* CsZnSbBr₅Cl [#1]: DFT-PBEsol (remark: doubtful) electron band mass 0.94 m_e
* In4AlSb3As2 [Imm2]: HSEsol volume 30.2 Å³ per atom
* GaAl₂P₂As [#44]: DFT-r2SCAN G_VRH 50.88 GPa, modulus of elasticity (Hill average) 127.2 GPa, Poisson's ratio νH in the Hill approximation 0.250, empirically estimated Vickers hardness 7.683 GPa, longitudinal acoustic velocity (polycrystalline average) 6.702 km s⁻¹
* SrRhAl₄Si₂ [#123]: SG4 average DOS within approximately ±0.2 eV of the Fermi level 0.227 states/eV per atom
* BaHfIrAl [#216]: DFT-HSE06 (remark: doubtful: two programs disagree under PBEsol) refractive index at 193 nm 1.661, k at 193 nm 2.132
* MoMnIrGe [Imm2]: DFT-r2SCAN (remark: doubtful) magnetization M 0.52 μB/atom
* ScBiS₃ [#161]: DFT-HSE06 lowest Γ-point phonon frequency excluding acoustic modes (imaginary reported as negative) 46.54 1/cm
* SrAgSi₃ [#107]: optB88-vdW (remark: doubtful: it includes the strain energy of another functional's geometry) formation enthalpy -0.18 eV/atom
* Rb₂HfCl₄Br₂ [#87]: r²SCAN+D3(BJ)-ATM lowest Γ-point phonon frequency excluding acoustic modes (imaginary reported as negative) 31.08 1/cm, mean electronic dielectric constant ε∞ 2.941, mean long-wavelength refractive index 1.715, birefringence n∥ − n⊥ relative to the optic axis 0.042
* Hf₂AlO [#194]: HSE12 theoretical VBM–CBM gap 0.00 eV
* Ca₆TiS₈ [#225]: DFT-HSE06 theoretical VBM–CBM gap 2.53 eV
* Lu₂NBi [#129], on the lattice of La2NBi: DFT-PBEsol (remark: without LO-TO splitting) highest phonon wavenumber at q = 0 (without LO–TO splitting) 500 1/cm
* PbCdSn₂Te₄ [#47]: DFT-PBEsol compression modulus 48 GPa
* Zn2Cl3Br [Pmm2]: rVV10 (remark: without LO-TO splitting) highest phonon wavenumber at q = 0 (without LO–TO splitting) 290 1/cm
* BiSbTe₂Br₂ [#6]: rVV10 compression modulus 26 GPa
* Na₃Ag₃Sb₂ [#166]: DFT-PBEsol (remark: without LO-TO splitting) highest phonon wavenumber at q = 0 (without LO–TO splitting) 224 1/cm